Calculated properties

When Ti4Zn2O [C2/m] is calculated with r2SCAN, the crystallographic density D_x is 5.67 g/cm³, the energy above the convex hull of competing phases is 41 meV atom⁻¹, the cohesion energy is 4.46 eV per atom and the N(E_F) is 0.74 per eV per atom.

When the (0001) face of GeAs₂Te₄ [R3̄m, rhombohedral] is calculated with r2SCAN+rVV10, the VBM depth below vacuum is 4.89 eV.

When Th3P4-type Th₃As₄ (temperature: 600, bands: hse06, carriers: electrons, doping: 19) is calculated with perturbation theory (r2SCAN), the high-frequency dielectric constant used as input to AMSET is 19.8.

When SnPbGeSe₃ [P3m1, trigonal] is calculated with r2SCAN+rVV10, the volume is 26.0 Å³ per atom.

When TiW3O8 [P63mc] is calculated with r2SCAN+U, the volume is 11.5 Å³ per atom.

When Zn₂CsSiAs₃ [P4₂/mmc, tetragonal] is calculated with r2SCAN, the total magnetic moment per atom is 0.00 μ_B/atom.

We ran r2SCAN on the (111̄) face of ZnCdGe₂AsP₃ [P1, triclinic] and found that its specific surface energy is 0.82 J/m^2.

When SrPbSeS [P4/mmm] is calculated with G0W0 with spin-orbit coupling, the calculated band gap E_g is 0.78 eV.